crystal & case & theory & remark & result \\
\hline
amorphous InGaZnO_x (In/Ga/Zn molar ratio 3/1/2) & O atom (bonded to 2 In and 2 Zn at 2.01 to 2.19 Å), sample 6, generated by quenching, no defect introduced & LAK on r²SCAN geometries & such values missed their lab check; a learned potential made the glass & quadrupole coupling C_Q of ¹⁷O 2.38 MHz \\
(101) surface of α-cristobalite SiO$_{2}$ with 4.9 Q³ silanols/nm² & band of the rock of NH2 bonded to Mo (one mode per cell) at the reacting site after the step O-MoCl4* + NH3 → O-MoCl3(NH2)* + HCl (earlier: MoCl5 binds at O-H and loses Cl as HCl), simulation cell of 1.6 nm² & PBEsol & such values missed their lab check in r2SCAN+rVV10; the product may have lower forms & harmonic wavenumber 723 cm-1 \\
BPSG oxide with atomic ratios B/Si = 3/14 and P/Si = 2/14 (simulation cell Si$_{28}$B$_{6}$P$_{4}$O$_{75}$) & reaction P-O + H2 → P-H + H-O of one molecule with one P-O bond, via the lowest-energy TS located among the bonds studied & rev-vdW-DF2 on r²SCAN+rVV10 geometries & barely checked against measurements; the glass is a bond-switching model; probably about 0.2 eV too low, to judge by coupled cluster on molecules; a higher saddle may lie on the way; the H passes by way of another atom & activation barrier (from the molecule's lowest state beside the bond) 1.05 eV \\
adsorbate-free CoSi$_{2}$(111) cut to expose an intact Si-Co-Si sandwich layer & N atom (bonded to 2 C and Sn) of intact adsorbed Sn(NMe2)4, coverage 0.91 × 10¹⁴ cm⁻² & r²SCAN on r²SCAN+rVV10 geometries & partly dissociated, with a bond stretched by over 18%; at best metastable, as a reacted form is lower; the hole is probably overscreened in this small cell; a charge-transfer final state, so the main line may lie higher & Bader charge of N (with the core hole, counting its charge) -1.17 e; adsorbate's gain of Bader electrons with the core hole (which overstates the charge transfer) 0.65 \\